With DFT-r2SCAN, we obtain for a defect pair of a vacancy on the C sublattice and Ge substituting for Si in 4H-SiC (most stable geometry for each charge state) (remark: not checked against measurements) a lowest eigenvalue of the elastic dipole tensor in charge state 0 (positive for lattice expansion) of -8.6 eV, a second-largest principal component of the elastic dipole tensor for charge state 0 (positive if the defect expands the lattice) of -4.9 eV and a largest eigenvalue of the defect force-dipole tensor at charge 0 (positive when the defect expands the lattice) of 16.8 eV.

With DFT-r2SCAN, we obtain for Sc on Ga's site next to a vacancy of Ga in wurtzite GaN (space group P63mc) (in its lowest form at each charge) (remark: not checked against measurements) a minimum principal component of the elastic dipole tensor, charge state -1, Fermi level at the valence band maximum (positive for expansion) of 5.9 eV, a middle of the three eigenvalues of the elastic dipole P, charge state q = -1, Fermi level pinned at the VBM, P > 0 for expansion of 9.7 eV and a maximum eigenvalue of the elastic dipole tensor P_ij for q = -1 and E_F = E_VBM (positive = expansive) of 11.2 eV.

With DD-r2SCAN, we obtain for a defect pair of a vacancy on the As sublattice and a Ga-on-As antisite in GaAs (most stable geometry for each charge state) a lowest eigenvalue of the elastic dipole tensor in charge state 0 (positive for lattice expansion) of -11.9 eV, a second-largest principal component of the elastic dipole tensor for charge state 0 (positive if the defect expands the lattice) of -1.9 eV and a largest eigenvalue of the defect force-dipole tensor at charge 0 (positive when the defect expands the lattice) of 3.4 eV.

With DFT-r2SCAN, we obtain for a defect pair of W substituting for Hf and Al substituting for Zr in HfZrO₄ (space group Pc) (ordered alloy, lowest-energy configuration for each charge state) (remark: the supercell may bias an open shell's anisotropy; not checked against measurements) a lowest eigenvalue of the elastic dipole tensor in charge state 0 (positive for lattice expansion) of -17.8 eV, a second-largest principal component of the elastic dipole tensor for charge state 0 (positive if the defect expands the lattice) of -10.4 eV and a largest eigenvalue of the defect force-dipole tensor at charge 0 (positive when the defect expands the lattice) of -6.0 eV.

With DFT-r2SCAN, we obtain for a defect pair of substitutional N and substitutional C in Ge (most stable geometry for each charge state) a minimum principal component of the elastic dipole tensor, charge state -2, Fermi level at the valence band maximum (positive for expansion) of -16.7 eV, a middle of the three eigenvalues of the elastic dipole P, charge state q = -2, Fermi level pinned at the VBM, P > 0 for expansion of -5.2 eV and a maximum eigenvalue of the elastic dipole tensor P_ij for q = -2 and E_F = E_VBM (positive = expansive) of 4.3 eV.

With DFT-r2SCAN, we obtain for Sn on Hf's site next to Ta on Hf's site in monoclinic HfO2 (space group P21/c) (in its lowest form at each charge) (remark: not checked against measurements) a minimum principal component of the elastic dipole tensor, charge state +1, Fermi level at the valence band maximum (positive for expansion) of -7.6 eV, a middle of the three eigenvalues of the elastic dipole P, charge state q = +1, Fermi level pinned at the VBM, P > 0 for expansion of -4.8 eV and a maximum eigenvalue of the elastic dipole tensor P_ij for q = +1 and E_F = E_VBM (positive = expansive) of 0.5 eV.

Calculations on a defect pair of S substituting for O and Ag substituting for Zn in ZnO (most stable geometry for each charge state) with DFT-r2SCAN (remark: not checked against measurements) yield a minimum principal component of the elastic dipole tensor, charge state -1, Fermi level at the valence band maximum (positive for expansion) of 13.8 eV, a middle of the three eigenvalues of the elastic dipole P, charge state q = -1, Fermi level pinned at the VBM, P > 0 for expansion of 15.1 eV and a maximum eigenvalue of the elastic dipole tensor P_ij for q = -1 and E_F = E_VBM (positive = expansive) of 15.7 eV.

Calculations on C on N's site next to C on N's site in Si2N2O (space group Cmc21) (in its lowest form at each charge) with DD-r2SCAN (remark: the supercell may bias an open shell's anisotropy; not checked against measurements) yield a minimum principal component of the elastic dipole tensor, charge state -1, Fermi level at the valence band maximum (positive for expansion) of 7.6 eV, a middle of the three eigenvalues of the elastic dipole P, charge state q = -1, Fermi level pinned at the VBM, P > 0 for expansion of 10.4 eV and a maximum eigenvalue of the elastic dipole tensor P_ij for q = -1 and E_F = E_VBM (positive = expansive) of 15.2 eV.

Calculations on a defect pair of Mg substituting for Zr and Cl substituting for O in monoclinic ZrO₂ (space group P2₁/c) (most stable geometry for each charge state) with DFT-r2SCAN (remark: the supercell may bias an open shell's anisotropy; unreliable, as a carrier is only weakly bound; not checked against measurements) yield a minimum principal component of the elastic dipole tensor, charge state -2, Fermi level at the valence band maximum (positive for expansion) of 3.3 eV, a middle of the three eigenvalues of the elastic dipole P, charge state q = -2, Fermi level pinned at the VBM, P > 0 for expansion of 12.8 eV and a maximum eigenvalue of the elastic dipole tensor P_ij for q = -2 and E_F = E_VBM (positive = expansive) of 18.1 eV.

With DFT-HSE06, we obtain for Pd in an interstitial position in cubic BAs (space group F4̄3m) (at the energy minimum of the migration path) (remark: not checked against measurements) a lowest eigenvalue of the elastic dipole tensor in charge state 0 (positive for lattice expansion) of 13.7 eV, a second-largest principal component of the elastic dipole tensor for charge state 0 (positive if the defect expands the lattice) of 18.5 eV and a largest eigenvalue of the defect force-dipole tensor at charge 0 (positive when the defect expands the lattice) of 18.5 eV.

Calculations on Ni on Ga's site in CuAu-I ordered InGaAs2 (space group P-4m2) (an ordered alloy, in its lowest form at each charge) with DD-r2SCAN (remark: not checked against measurements) yield a minimum principal component of the elastic dipole tensor, charge state -1, Fermi level at the valence band maximum (positive for expansion) of -4.7 eV, a middle of the three eigenvalues of the elastic dipole P, charge state q = -1, Fermi level pinned at the VBM, P > 0 for expansion of -2.2 eV and a maximum eigenvalue of the elastic dipole tensor P_ij for q = -1 and E_F = E_VBM (positive = expansive) of -0.3 eV.

With DFT-HSE06, we obtain for a defect pair of a C vacancy and substitutional S in diamond (C) (most stable geometry for each charge state) a minimum principal component of the elastic dipole tensor, charge state -1, Fermi level at the valence band maximum (positive for expansion) of -17.2 eV, a middle of the three eigenvalues of the elastic dipole P, charge state q = -1, Fermi level pinned at the VBM, P > 0 for expansion of 20.3 eV and a maximum eigenvalue of the elastic dipole tensor P_ij for q = -1 and E_F = E_VBM (positive = expansive) of 20.3 eV.